Computed values

Al9Co2(111) surface (P21/c), NM calculation / r²SCAN / surface energy: 1.39 J/m2
AlO6SbTi (P42nm) / r²SCAN / net spin moment: 0.00 μB/atom
B4C3Ti4V (P-3m1) / r²SCAN / phonon-limited resistivity at 300 K along the most conductive direction (r2SCAN): 15.74 μΩ-cm / ρ_max/ρ_min over crystal directions in r2SCAN: 1.58 / r2SCAN electron-phonon resistivity at 77 K in the Ziman approximation: 1.03 μΩ-cm / temperature coefficient of resistivity (TCR) due to electron-phonon scattering at 300 K, calculated with r2SCAN: 0.493 % per K / Drude relaxation time at 300 K (r2SCAN): 12.5 fs / unscreened plasma frequency ω_p from the r²SCAN functional: 4.34 eV
wurtzite CdTe(11-20) surface (P63mc) / r²SCAN / ionization energy: 5.57 eV; vs expt.: CdTe (F-43m): ionisation energy = 5.8 eV
HLiPd (P4/mmm) / r²SCAN / average volume per atom: 10.1 Å^3/atom
MnO5SiTi (C2/c) / r2SCAN+U (remark: without LO-TO splitting) / highest phonon wavenumber at q = 0 (without LO–TO splitting): 996 cm^-1
rhombohedral Sb2Te3 (R-3m) / Boltzmann equation in r2SCAN+D4 / Wigner coherence term as a fraction of the total lattice thermal conductivity at 300 K (r2SCAN, Boltzmann transport): 11.00 % / BTE-calculated mean phonon thermal conductivity κ_ph at 300 K using the r²SCAN functional: 1.49 W m-1 K-1 / mean relative spectral width of the phonon modes at 300 K from Boltzmann transport theory at the r²SCAN level: 3.60 % / lowest principal lattice thermal conductivity at 300 K from the phonon Boltzmann equation with r2SCAN force constants: 0.61 W m-1 K-1 / anisotropy factor κ_lat(max)/κ_lat(min) at T = 300 K from the BTE with the r2SCAN meta-GGA: 3.18; vs expt.: thermal conductivity = 2.4 W/(m K) (tetradymite, 300 K)
Au15Cu30K14 (P4/mmm) / PBEsol / average volume per atom: 19.3 Å^3/atom
As6Cs5I (P-6m2) / r2SCAN+rVV10 / E_f: -0.66 eV atom⁻¹
PbBiTeI3 (P-4m2) / r2SCAN+rVV10 / bulk modulus B_0: 14 GPa
Cs4Al2O4(O2) (C2) / r2SCAN0, of the electrons alone, at long wavelengths / optical anisotropy Δn: 0.035 / refractive index: 1.634
ringwoodite (Mg2O4Si) / r²SCAN / lattice thermal conductivity along the most conductive direction at 300 K (BTE, r2SCAN): 33.37 W m-1 K-1 / κ_L(isotopically pure)/κ_L(natural) − 1 (r2SCAN, 300 K): 3.4 %
rock-salt NNb / r²SCAN / energy width of the hyperbolic regime: 0.00 eV / chroma C*: 2 / CIELAB L*: 96 / CIE a*: -1 / CIE b*: 2 / smallest eigenvalue of the plasma frequency tensor: 10.01 eV
AlF9Hg3Sn2 (C2/m) / B3LYP / calculated band-gap energy: 3.43 eV
Ba3Tb4O9 (P21), (401) surface / r²SCAN / surface energy: 0.93 J/m2
Ba2C6(CN2) (P-3m1) / r²SCAN / ρ: 3.89 g cm⁻³ / energy relative to competing phases: 20 meV per atom / cohesive energy of the solid: 6.50 eV atom⁻¹ / DOS at E_F: 0.11 per eV per atom
Ag6BaGe4Mg2O12 (C2/m) / r²SCAN / width of the transparency window above the lowest plasmon: 1.56 eV / energy width of the hyperbolic regime: 1.71 eV / chroma C*: 44 / CIELAB L*: 44 / CIE a*: 43 / CIE b*: 9
S6Ta3Y (P6322), temperature: 300 / Boltzmann equation in r2SCAN+rVV10 / BTE-calculated mean phonon thermal conductivity κ_ph at 300 K using the r²SCAN functional: 14.70 W m-1 K-1 / lowest principal lattice thermal conductivity at 300 K from the phonon Boltzmann equation with r2SCAN force constants: 6.53 W m-1 K-1 / anisotropy factor κ_lat(max)/κ_lat(min) at T = 300 K from the BTE with the r2SCAN meta-GGA: 2.87 / mean relative spectral width of the phonon modes at 300 K from Boltzmann transport theory at the r²SCAN level: 0.31 % / Wigner coherence term as a fraction of the total lattice thermal conductivity at 300 K (r2SCAN, Boltzmann transport): 0.80 %
ordered GeSe0.5S0.5(10-17) surface (R3m) / r²SCAN / surface energy: 0.22 J/m2
GeO (R3) / r²SCAN / bulk modulus B_0: 41 GPa
TlAgCd2Te4 (Pmn21), temperature: 300, bands: hse06, carriers: electrons, doping: 19 / phonons at Γ and the response to a field (r2SCAN+rVV10) / static dielectric constant used in AMSET: 13.7 / polar phonon effective energy ħω_eff: 17 meV
IrPt2Se5Te (Cm) / r²SCAN / shear modulus: 32 GPa / elastic modulus: 80 GPa
B22P3S4 (P-3m1) / MPB, on r2SCAN with the gap of HSE06 / shortest anomalous-dispersion wavelength λ_min of a waveguide: 899 nm
Al5CoO18Te3 (P42nm) / r²SCAN / net spin moment: 0.00 μB/atom
Ag3Sn3Ge2P6 (I-43m) / r2SCAN+rVV10 / shear modulus: 31 GPa / elastic modulus: 80 GPa
L12 AlCu3 / r²SCAN / shear modulus: 45 GPa
B4N2O3 (P1) / HSE06 / calculated min. direct gap: 6.41 eV
HgH2PO4 (P21/c) / HSE06 / calculated min. direct gap: 4.55 eV / calculated E_gap with SO coupling: 4.57 eV
Fe3Gd2Ni7 (C2/m) / phonons alone in PBEsol, with the spins held in order, at 300 K / electron MFP for e-ph scattering ℓ_e-ph(300 K): 12.7 nm / resistivity due to electron-phonon scattering at 300 K: 19.40 μΩ-cm
CuLaMn2O9Sr3 (Cm) / r2SCAN+U / ρ: 5.80 g cm⁻³ / DOS at E_F: 0.073 per eV per atom
Ba3ZrS5 (P4/mmm) / DD-RSH-CAM with spin-orbit coupling / calculated band-gap energy: 1.77 eV
Sr4RuSi (P4/nmm) / PBEsol / ρ: 3.51 g cm⁻³ / DOS at E_F: 1.09 per eV per atom